{"compound": "tetragonal Mg-Mn-Al compound MgMn2Al5", "space_group": "I4/mmm", "method": "DFT-PBEsol", "theoretical density [g/cc]": 3.723, "⟨dNN⟩ [Å]": 2.601, "a-axis lattice constant [Å]": 3.902, "lattice parameter c [Å]": 15.76, "⟨dNN⟩ (Mg site, 12-fold coordination) [Å]": 2.913}
{"compound": "orthorhombic Pt-Rh-Al compound PtRh3Al", "space_group": "Imm2", "method": "DFT-PBEsol", "theoretical density [g/cc]": 12.74, "⟨dNN⟩ [Å]": 2.648, "a-axis lattice constant [Å]": 2.738, "b [Å]": 3.717, "lattice parameter c [Å]": 13.59, "⟨dNN⟩ (Rh site, 12-fold coordination) [Å]": 2.689}